HSE06 gives a substitutional Pt impurity at the Zr site (PtZr) in m-ZrO2 (charge +1, spin 1/2, about C1 symmetry, nucleus: O with 1 Pt at 2.00 Å and 3 Zr at 2.18 to 2.34 Å, 3.93 Å from the atom with the most spin) a ¹⁷O HFC principal value Aii (lowest in magnitude) of 4.50 MHz, an oxygen-17 hyperfine interaction tensor eigenvalue with the middle absolute value of -8.14 MHz, a principal component of A(¹⁷O) with the largest absolute value of 8.66 MHz and an A_iso^core(¹⁷O) of 1.97 MHz. r2SCAN-D4/SMD//B3LYP-D4 gives the aqueous cleavage of the Si-Si bond of Si(SiH3)F2-SiH3 (a cluster model of silicon) by water (no further explicit waters, etchant at 1 mol/L, direct path with no adduct) (remark: this method missed its lab check) a G_rel of the reactant complex (RC) at 25 °C, with the infinitely separated reactants set to zero of 11.9 kJ mol⁻¹, a TS Gibbs energy relative to the separated reactants at 25 °C (Si-O formation, Si-Si rupture, H transfer) of 132.1 kJ mol⁻¹ and a Gibbs energy ΔG of the post-reactive complex relative to the reactants at infinite separation (25 °C) of -101.0 kJ mol⁻¹. DD-r2SCAN gives a substitutional Ga impurity at the Ti site (GaTi) in rutile (TiO2) (net spin moment: 1 μB for charge 0, 0 μB for charge -1) (remark: depends on the cell's size) a mass-weighted displacement ΔQ between charge states 0 and -1 of 3.54 amu^½ Å and a maximum atomic displacement between charge states 0 and -1 of 0.27 angstrom. r2SCAN predicts that an In atom (bonded to 6 O; 3.90 Å from the defect) at an O vacancy holding one H (charge +1; as H on metal; the missing O was bonded to 3 In and 1 Ga; nearest metals Ga at 1.9 Å, In at 2.2 Å, In at 2.3 Å, In at 2.7 Å and Zn at 3.0 Å) in amorphous phase of In-Ga-Zn-O with 3:1:2 cation stoichiometry (remark: not checked against measurements; a learned potential made the glass; without the cell's charged background, about 0.2 eV higher per unit of positive charge; with the core hole its sign may differ) has an initial-state ΔBE(In 1s) vs. the In mean in the defect-free film of 0.08 eV and an initial-state contribution to the In 1s binding energy shift, referenced to the same atom with no defect present of 0.07 eV. PBEsol ΔSCF on r2SCAN+rVV10 geometries gives an N atom (bonded to 2 C and Si, and to In of the surface) of intact adsorbed SiMe3(NMe2) on bare, unpassivated (110) In0.5Ga0.5As (surface coverage 0.69 nm⁻²) (remark: not checked against measurements; the alloy is an ordered stand-in) a N 1s binding energy shift vs. N bound to 2 C and Si in gas-phase DMATMS of 0.31 eV. transition-state theory on r2SCAN+rVV10 predicts that the reaction O-Pd(acac)* + H2 → O-PdH* + Hacac (co-reactant's ligand exchange; following O-H* + Pd(acac)2 → O-Pd(acac)* + Hacac; the grafted Pd is bonded to one O and one OH of the surface) on α-cristobalite SiO2(101) surface with 4.9 single silanol groups/nm² (periodic cell with a 1.63 nm² cross section) (remark: this method missed its lab check on barriers; the products lie above the transition state) has a base-10 logarithm of the forward reaction rate (s⁻¹ per vacant site) for the gaseous reactant at 1 Torr and 100 °C of -10.6, a base-10 logarithm of the forward reaction rate (s⁻¹ per vacant site) for the gaseous reactant at 1 Torr and 200 °C of -7.6, a base-10 logarithm of the forward reaction rate (s⁻¹ per vacant site) for the gaseous reactant at 1 Torr and 300 °C of -5.6 and a base-10 logarithm of the forward reaction rate (s⁻¹ per vacant site) for the gaseous reactant at 1 Torr and 400 °C of -4.1. optB88-vdW on rev-vdW-DF2 geometries gives an ordered monolayer of the carboxylic acid C12H22O2 (R-COOH → RCOO* + H*, R = undec-10-enyl, H* on a surface anion) on pristine (10-10) face of AlN (1-molecule cell, 3.24 molecules/nm²) (remark: not checked against measurements) a reaction energy per molecule relative to the uncoated surface and gas-phase molecules (negative = favorable) of -5.78 eV. HSE06 at r2SCAN's lattice gives a complex of a vacant As site and H in an interstitial position (Va_As–H_i) in zinc-blende GaAs (F-43m) (charge +2, C3v symmetry, local vibrational mode: the highest of 2, mainly a stretch of Ga-H) a harmonic wavenumber for a supercell of 64 lattice sites with single-k-point sampling of 1624 cm⁻¹. DD-PBE0 on HSE06 geometries gives Pt on Si's site next to Sn on Si's site in diamond cubic Si (Fd-3m) (charge +1, spin 1/2, about Cs symmetry, nucleus: Si with 4 Si at 2.35 Å, 3.76 Å from the atom with the most spin, mean of 2 alike) a site spin magnetisation (Voronoi-cell integration) of 0.028 electrons. r2SCAN ΔSCF predicts that an O atom (bonded to 2 Hf at 2.09 to 2.10 Å and 2 Zr at 2.16 to 2.49 Å; 2.4 Å from the defect's centre; 3.5 Å into the orthorhombic Hf0.5Zr0.5O2 from the electrode's outer plane that the polarization points towards) at an O vacancy (4.1 Å into the orthorhombic Hf0.5Zr0.5O2 from the electrode's outer plane that the polarization points towards) in a stack of orthorhombic Hf0.5Zr0.5O2 sandwiched between W(001) electrodes (remark: atoms' shifts narrowly missed their lab check; one small model of the interface; the shift's zero is unsure by a few tenths of an eV) has a ΔBE O 1s vs. the mean reference line at 3 to 5.5 Å from the metal in pristine o-Hf0.5Zr0.5O2 of 0.23 eV. r2SCAN+rVV10 predicts that the etch step (*N)2SiF2 + CHF3(g) → (*N)SiF3 + *N(CHF2) (CHF3 breaking the Si-N back bond; once the site has reacted with 1 HF; the site also has a dative bond to *NH2) on β-Si3N4(0001) (F: 6.0 nm⁻², NH: 6.0 nm⁻²) (periodic slab with a lateral area of 1.50 nm²) has a new Si-F bond length in the product of 1.64 angstrom and a new N-C bond length in the product of 1.45 angstrom. HSE06 gives Ag in an interstitial position (Ag_i) in alpha-Al2O3 (R-3c) (charge 0, spin 1/2, about C3 symmetry, nucleus: Al with 3 O at 1.78 Å and 1 Ag at 2.17 Å, with the most spin) (remark: this charge is never the stable one) a ²⁷Al quadrupolar coupling constant of -18.4 MHz, a quadrupolar asymmetry parameter ηQ of 0.00, a site spin magnetisation (Voronoi-cell integration) of 0.314 electrons, a site-projected net spin of s character (PAW sphere) of 0.134 electrons, a p-orbital spin population in the atom's PAW sphere of 0.091 electrons and a d-orbital spin population in the atom's PAW sphere of 0.005 electrons. HSE06 predicts that the O interstitial at the SiO2/Si0.5Ge0.5(001) interface (Si0.5Ge0.5 strained to Si) (on the a-SiO2 side, 0.3 Å from interface 1, bonds to Si: 2 at charge 0, 2 at charge -2) (remark: one site in one model; shallow levels aren't counted) has a defect charge q stable over the whole Si0.5Ge0.5 bandgap of 0.00 e. harmonic transition-state theory on rev-vdW-DF2 gives CCCHCHO* → CCCHCO* + H* on Ir(100) (remark: this method missed its lab check on barriers) a log10 of the rate constant of the forward reaction in s⁻¹ at 200 °C of 8.3, a log10 of the rate constant of the forward reaction in s⁻¹ at 300 °C of 9.3, a log10 of the rate constant of the forward reaction in s⁻¹ at 400 °C of 9.9 and a log10(k_rev/s⁻¹) at 300 °C, per site at unit coverages of 5.2. harmonic transition-state theory on optB88-vdW//rev-vdW-DF2 predicts that SiClI3(a) → SiI3(a) + Cl(a) on CoSi2(110)-Co/Si (remark: the same calculation in rev-vdW-DF2 missed its lab check on barriers; a lower path, on which other bonds change too, may exist) has a log10 of the rate constant of the forward reaction in s⁻¹ at 200 °C of 8.1, a log10 of the rate constant of the forward reaction in s⁻¹ at 300 °C of 9.0, a log10 of the rate constant of the forward reaction in s⁻¹ at 400 °C of 9.6, a log10(k_rev/s⁻¹) at 300 °C, per site at unit coverages of -0.2 and a log10 of the reactive sticking coefficient at 300 °C of 0.0. HSE06 on r2SCAN geometries gives an H atom (neighbours Zn at 1.65 Å (which has 3 O), Zn at 1.89 Å (4 O); nearest O at 2.49 and 2.59 Å) at an O vacancy with one H 2.1 Å away (charge -1; as H on metal; the missing O was bonded to 1 Ga and 2 Zn; the metals nearest to the vacant site are Ga at 1.5 Å, Zn at 1.6 Å, Zn at 1.9 Å, Ga at 3.3 Å and Zn at 3.4 Å) in amorphous In-Ga-Zn oxide (In:Ga:Zn = 1:1:4) (remark: such values missed their lab check, which had only other elements; a learned potential made the glass; it may ionize in a larger cell; metals trap two of the electrons, and in HSE06 such forms are almost never as stable as charge +1) a quadrupolar coupling C_Q(²H) of 0.043 MHz and a ηQ of 0.60. rev-vdW-DF2 gives substitutional Au on the Mo site in freestanding 2H-MoSe2 monolayer (remark: such values missed their lab check) a (2+/+) double donor level above the valence band of -0.66 eV and a (+/0) donor level above the valence band of 0.36 eV. rev-vdW-DF2 predicts that an ordered monolayer of the alcohol C4H10O (R-OH → RO* + ½ H2, R = butyl) on bare Au(111) (5.49 molecules per nm², 2 per cell) (remark: not checked against measurements; without the herringbone reconstruction) has a reaction energy per molecule relative to the uncoated surface and gas-phase molecules (negative = favorable) of 0.60 eV, a SAM formation energy per area vs the unfunctionalized surface and gas-phase precursor (favorable when negative) of 3.3 eV/nm² and a work function of the unfunctionalized surface of 5.48 eV. r2SCAN ΔSCF predicts that an O atom (neighbours Ga at 1.84 Å (which has 4 O), Zn at 2.03 Å (4 O), In at 2.17 Å (6 O), In at 2.20 Å (6 O)) in amorphous phase of In-Ga-Zn-O with 2:1:3 cation stoichiometry (quenched structure 3, no defects) (remark: not checked against measurements; a learned potential made the glass) has a ΔEB(O 1s) with respect to the pristine-film O average of 0.08 eV. rev-vdW-DF2 predicts that Re/InP(110) (single adatom, bare surface) (including reactions with the surface) (remark: the same calculation in r2SCAN+rVV10 missed its lab check; it reacts with the surface, and a lower structure may well be missing) has an adsorption energy relative to the isolated gas-phase atom (positive = exothermic) of 5.07 eV. HSE06 gives a Ge vacancy near the interface of pseudomorphic Ge on Si(001) (2.2 Å into the Ge from interface 1, at a site bonded to 4 Ge) (remark: one site in one model) a total spin magnetisation in charge state -2 of 0.00 μ_B and a d_min(Ge–Ge) across the vacancy, q = -2 of 2.74 angstrom. HISS predicts that a Ge monovacancy in the vicinity of the Si0.75Ge0.25(110)/SiO2 interface with Si0.75Ge0.25 epitaxially strained to Si (d_int = 2.9 Å in Si0.75Ge0.25 (interface #1), 1NN shell: 1 Ge, 3 Si) (remark: one site in one model; not converged with the cell's size; the same calculation in HSE06 missed its lab check) has an effective Hubbard correlation energy U of the defect at charge -1 of 0.44 eV. r2SCAN molecular dynamics gives the Te PKA in Sb2Te3 (tetradymite structure, recoil atom with 6 Sb bonds, 140-atom supercell at 0 K, r2SCAN+rVV10 equilibrium lattice, kicked along [0.07 -1 0.93 0.13], 47° off the nearest bond, line of flight 1.9 Å from the Te atom 4.0 Å ahead, one trajectory, recoil energy 13.1 eV) an E_kin of the PKA at 7.73 fs of 12.85 eV, an E_kin of the PKA at 10.28 fs of 12.66 eV, an E_kin of the PKA at 15.45 fs of 12.10 eV, an E_kin of the PKA at 23.46 fs of 10.86 eV, an E_kin of the PKA at 35.01 fs of 8.70 eV and an E_kin of the PKA at 51.55 fs of 6.35 eV. HSE06 + one-dimensional multiphonon theory gives a complex of a substitutional W impurity at the Hf site and H in an interstitial position (W_Hf–H_i) in HfZrO4 (Pc) (total magnetic moment 2 μB for q = +1 and 1 μB for q = 0, metastable configuration at q = +1) (remark: a lower electronic state was found; one vibration describes it poorly; from an extrapolated curve; near or past the s-wave limit, so it only shows fast capture; such values missed their lab check badly, and real capture can be far faster) an electron trapping cross-section at 300 K, direct multiphonon mechanism, trap charge +1 before capture of 7.6e-14 cm², an electron trapping cross-section at 150 K, direct multiphonon mechanism, trap charge +1 before capture of 1.4e-13 cm², an electron trapping cross-section at 450 K, direct multiphonon mechanism, trap charge +1 before capture of 5.7e-14 cm², a direct multiphonon electron capture coefficient at 300 K for the defect in charge state +1 of 6.6e-07 cm³/s and a thermal activation energy of σn near 300 K, electron capture at q = +1 of -0.02 eV. r2SCAN gives B_Si in the vicinity of the Si4O5N2/Si(001) interface (d_int = 7.7 Å (in Si, from interface #1)) (remark: one site in one model; shallow levels aren't counted) a charge state of lowest formation energy over the whole Si band gap of -1 e. PBE0-D3(BJ)/SMD//B3LYP-D4 gives aqueous-phase silicon–nitrogen bond scission by H2F3⁻ in silicon oxynitride modeled as the Si(OSiH3)(NH2)2-NHSiH3 cluster (3 extra explicit H2O, [etchant] = 1 M, associative pathway) (remark: this method missed its lab check) a G_rel of the reactant complex (RC) at 25 °C, with the infinitely separated reactants set to zero of 10.5 kJ mol⁻¹, a ΔG of TS1 for Si-F bond formation at 25 °C with respect to the separate reactants of 31.3 kJ mol⁻¹, a Gibbs free energy of the first intermediate (adduct) relative to the separated reactants at 25 °C of -29.7 kJ mol⁻¹, a ΔG‡(TS2, H transfer) measured from the separated reactants at 25 °C of -20.9 kJ mol⁻¹, a ΔG of the second intermediate vs. separated reactants (adduct, 25 °C) of -42.4 kJ mol⁻¹ and a ΔG(isolated reactants → TS3) at 25 °C with the Si-F bond forming in TS3 of 1.0 kJ mol⁻¹. optB86b-vdW on r2SCAN geometries predicts that Cr in an interstitial position (Cr_i) in hexagonal WC (P-6m2) (remark: not checked against measurements) has a Cr defect formation energy (reference: elemental bulk Cr) of 7.54 eV. r2SCAN+rVV10 predicts that an O dangling bond (backed by one Si) with added H near the interface of amorphous SiO2 on monolayer MoS2 (0.5 Å deep in a-SiO2, measured from interface 1) (remark: one site in one model; this method missed its lab check) has a bond length O-H (q = 0) of 0.963 angstrom, a harmonic O-H stretch wavenumber, charge state 0 of 3792 cm⁻¹, an anharmonic O–H stretch-mode frequency at charge state 0 of 3616 cm⁻¹, a harmonic O-D stretch wavenumber at charge state 0 of 2761 cm⁻¹ and an anharmonic O-D stretch wavenumber at charge state 0 of 2667 cm⁻¹. r2SCAN gives an O atom (bonded to 2 In and 3 Zn; 2.96 Å from the defect) at an O vacancy (charge 0; the missing O was bonded to 4 Zn; nearest metals Zn at 1.7 Å, Zn at 1.7 Å, Zn at 1.8 Å, Zn at 2.4 Å and Zn at 3.2 Å) in a-InZnO (In:Zn = 1:5) (remark: not checked against measurements; a learned potential made the glass; with the core hole its sign may differ) an initial-state ΔBE(O 1s) vs. the O mean in the defect-free film of -0.06 eV and an initial-state contribution to the O 1s binding energy shift, referenced to the same atom with no defect present of -0.10 eV. r2SCAN on r2SCAN+rVV10 geometries gives the reaction Si-O + HCl → Si-Cl + H-O of one molecule with one Si-O bond in amorphous Al2SiO5 (at one 1.61 Å bond picked for a low product, with the attacked Si bonded to 4 O, and the leaving O to 1 Si and 1 Al at an angle of 113° to the bond) (remark: the same calculation in r2SCAN+rVV10 missed its lab check on reaction energies; a learned potential made the glass; other bonds change too; the search is unsure in glasses with a metal; the molecule splits at another bond first) a product-state energy with the free molecule plus empty glass as the zero of energy (negative = more stable) of 0.33 eV. DD-PBE0 on HSE06 geometries gives C on Si's site next to F on C's site in 4H-SiC (P63mc) (4H polytype, charge +2, spin 1/2, on the hexagonal site of Si and the quasi-cubic site of C, about Cs symmetry, nucleus: Si with 4 C at 1.88 to 1.93 Å, 3.03 Å from the atom with the most spin, mean of 2 alike) a site spin magnetisation (Voronoi-cell integration) of 0.017 electrons. HSE06 on r2SCAN geometries gives a Ga atom (bonded to 4 O at 1.80 to 1.88 Å) in amorphous Ga-Zn oxide (Ga:Zn = 5:1) (defect-free, quenched sample 5) (remark: such values missed their lab check; a learned potential made the glass) a quadrupole interaction constant C_Q of the ⁷¹Ga nucleus of 27.0 MHz.